DFT results

ordered Hf0.5Zr0.5O2 in P-1, iron substituting for zirconium, ordered alloy by r2SCAN with HSE06 band edges (remark: less sure for a partly filled d or f shell; a charge may not be stable; the host's gap may be too narrow; this method missed its lab check) → transition level ε(0/+1) measured from the VBM 1.06 eV, transition level ε(0/+1) measured down from the CBM 4.32 eV, transition level ε(-1/0) measured from the VBM 1.21 eV, transition level ε(-1/0) measured down from the CBM 4.17 eV
alpha-Al2O3 in R-3c, Pt on Al's site, net spin 1 μB at charge 0 and 2 μB at charge -1 by HISS (remark: this method missed its lab check) → transition level ε(-1/0) measured from the VBM 5.31 eV, transition level ε(-1/0) measured down from the CBM 4.13 eV
monoclinic HfO2 in P21/c, Ti on Hf's site next to a vacancy of O, in its lowest form at each charge by DD-r2SCAN (remark: not checked against measurements) → transition level ε(0/+1) measured from the VBM 4.58 eV, pressure coefficient of the energy separation from the VBM up to the (+1/0) level 2 meV/GPa, pressure coefficient of E_C − ε(+1/0) 6 meV/GPa
diamond cubic Si in Fd-3m, In on Si's site next to In on Si's site, net spin 0 μB at charge 0 and 1 μB at charge -1 by DD-r2SCAN → transition level ε(-1/0) measured from the VBM 0.74 eV, transition level ε(-1/0) measured down from the CBM 0.41 eV
4H-silicon carbide in P63mc, beryllium substituting for silicon adjacent to chlorine substituting for carbon, hexagonal (h) C site and quasicubic (k) Si site, spin moment 0 μB (q = +1) and 1 μB (q = 0), metastable at q = +1 by HISS (remark: this method missed its lab check) → transition level ε(0/+1) measured from the VBM 2.92 eV, transition level ε(0/+1) measured down from the CBM 0.76 eV
wurtzite aluminum nitride in P63mc, carbon substituting for nitrogen adjacent to hafnium substituting for aluminum, ground-state configuration in each charge state by DD-r2SCAN (remark: not checked against measurements) → transition level ε(0/+1) measured from the VBM 1.58 eV, pressure coefficient of the energy separation from the VBM up to the (+1/0) level 2 meV/GPa, pressure coefficient of E_C − ε(+1/0) 42 meV/GPa